Computed values

| compound | space group | functional | result |
|---|---|---|---|
| orthorhombic Ca₂TiO₄ | No. 55 | r²SCAN | bulk modulus B 143 GPa |
| cubic spinel cadmium indium oxide | - | a photodiode's simulation (drift-diffusion, with HSE06's gap and AMSET on r2SCAN's bands) | photodiode f_3dB 11.61 GHz; bandwidth-efficiency product 11.61 GHz; photocurrent density at saturation 594.2 A/cm²; quantum efficiency at a wavelength of 355 nm 100 % |